First-principles data

Task: estimate the HSE06 on r2SCAN geometries result for an O atom (bonded to 4 In at 2.10 to 2.28 Å) in amorphous In-Zn oxide (In:Zn = 2:1) (defect-free, quenched sample 6) (remark: such values missed their lab check; a learned potential made the glass).
Answer: oxygen-17 quadrupolar coupling C_Q -1.18 MHz

Task: estimate the RPBE//rev-vdW-DF2 result for Mo(N(CH3)2)4 adsorbed on Mo(321) precovered with 10.8 NH per nm² (in-plane cell area 1.67 nm²) (remark: the same calculation in rev-vdW-DF2 missed its lab check on clean surfaces).
Answer: adsorption energy E_ads (negative = bound) 0.37 eV